Computed values

Cs4CaF6 [R-3c] was studied in r2SCAN, where its ε∞ equals 2.24, its lowest optical phonon frequency equals 31 cm⁻¹ and its maximum vibrational wavenumber equals 374 cm⁻¹.